interstitial H in amorphous In-W-Zn oxide (In:W:Zn = 3:1:2), 155-atom sample no. 5 by DD-PBE0 + transition-state theory with r²SCAN prefactors (remark: a learned potential made the glass; the activation energy is too high, to judge by measurements on In-Ga-Zn oxides) → activation energy of the defect's diffusivity (charge +1, 100 to 400 °C) 1.15 eV, log10 of the diffusivity's Arrhenius prefactor in cm²/s (charge +1, 100 to 400 °C) -2.1
interstitial H in amorphous In-Sn oxide (In:Sn = 9:1), mean over samples by HSE06 + transition-state theory with r²SCAN prefactors (remark: a learned potential made the glass; the activation energy is too high, to judge by measurements on In-Ga-Zn oxides) → activation energy of the defect's diffusivity (charge +1, 100 to 400 °C) 1.16 eV